DFT results

Within PBEsol, ZrRuCoAl (space group F-43m) is found to have a volume of 14.3 Å³/atom.
Within EAM (force field), TiWAl10 (space group P312) (+1% biaxial strain in the (0001) plane) is found to have a volume of 17.2 Å³/atom.
carbon disulphide (space group Pa-3) (at 1.5 GPa) was studied in r2SCAN+D3(BJ), where its volume equals 23.1 Å³/atom.
Within CHGNet 0.3.0 (machine-learned potential), L21 FeCo2Ge (-1% biaxial strain in the (001) plane) is found to have a volume of 11.7 Å³/atom.